Simulation summary

Calculations on Ga2SbP (P-4m2, #115) with PBE yield a ΔE_mix vs. F-43m GaP and F-43m GaSb of 67.16 meV per atom.